Calculated properties

formula & symmetry & functional & remark & result \\
\hline
BiSbAsTe$_3$SI & R3m & HSE06 with spin-orbit coupling & - & overall share of the conduction edge's spins on one axis in HSE06 50 %; valley splitting of the valence edge in HSE06 0.000 meV; excess of the least direct gap over the band gap with spin-orbit coupling in HSE06 0.00 eV \\
V2SiO4 & Pmma & Boltzmann equation in r²SCAN+U & without scattering by spins & ratio of the best direction's lattice thermal conductivity to the worst's at 300 K by the Boltzmann equation in r2SCAN+U 1.11; lattice thermal conductivity in its worst direction at 300 K by the Boltzmann equation in r2SCAN+U 23.76 W/(m K); mean lattice thermal conductivity in r2SCAN+U at 300 K 24.7 W/(m K) \\